Simulation summary

compound  symmetry  system  method  remark  formation energy E_f [eV]
Y3IrNi2Al3  P31m  neutral Al interstitial, 27-atom cell, from the pure elements  r2SCAN meta-GGA  doubtful: a label or description may not fit the structure that was computed  0.76
H4Li3Rh  Cmcm  neutral point defect Va_H (site 2 of 2), 48-atom host supercell, chemical potentials taken from the elemental phases  MACE-MPA-0 (machine-learned potential)  -  1.23
RuTiV2  F-43m  neutral vanadium on the ruthenium site, 32-atom host supercell, chemical potentials taken from the elemental phases  PET-OMAD-S (machine-learned potential)  -  0.98
NiTi2  I4/mcm  neutral point defect Ni_Ti, Ni-rich case, periodic cell with 24 atoms  r2SCAN+rVV10  -  -0.63
Na3InP2O8  C2/m  neutral O vacancy (site 1 of 3), 42-atom cell, from the pure elements  DFT (PBEsol)  -  4.46
GaPdRuZr  I-4m2  neutral point defect Va_Ru, 32-atom host supercell, chemical potentials taken from the elemental phases  DFT-LDA  doubtful: it includes the strain energy of another functional's geometry  1.34
Ge3Si2C  P3m1  neutral C vacancy, 24-atom cell, from the pure elements  DFT-LDA  doubtful: it includes the strain energy of another functional's geometry  -2.21
GaIn3N4  P-4m2  neutral point defect N_i, 32-atom host supercell, chemical potentials taken from the elemental phases  r2SCAN+rVV10  doubtful: it includes the strain energy of another functional's geometry  3.49
Ag2Au3In  Pmmn  neutral point defect Au_Ag, 24-atom host supercell, chemical potentials taken from the elemental phases  PET-OMat-S (machine-learned potential)  -  -0.06
TaPd9Ga2  P4/mmm  neutral Pd vacancy (site 4 of 4), 48-atom cell, from the pure elements  HSE06 hybrid DFT  doubtful: it includes the strain energy of another functional's geometry  1.94
Al3Ru6TaTi2  P-3m1  neutral point defect Ti_Al (site 1 of 2), 36-atom host supercell, chemical potentials taken from the elemental phases  PET-OMat-S (machine-learned potential)  -  -0.18
AuPd2Zn3  P4/mmm  neutral point defect Pd_Au, 24-atom host supercell, chemical potentials taken from the elemental phases  r2SCAN-L  doubtful: it includes the strain energy of another functional's geometry  -0.82
Cu3P2Y  P-1  neutral point defect Va_P (5-fold site), 24-atom host supercell, chemical potentials taken from the elemental phases  PET-OMat-S (machine-learned potential)  -  1.11
Y4Ge7  P21  neutral Ge vacancy (site 4 of 4), 44-atom cell, Y-rich  optB88-vdW  doubtful: it includes the strain energy of another functional's geometry  -1.30
MgCd2Cl6  -  neutral Cl vacancy (next to 3 Cd) in a sheet, 27-atom cell, from the pure elements  r2SCAN+D4  doubtful: it includes the strain energy of another functional's geometry  3.76
CdCs2MgP2  P-4m2  neutral point defect F_i, 24-atom host supercell, chemical potentials taken from the elemental phases  r2SCAN meta-GGA  -  -3.57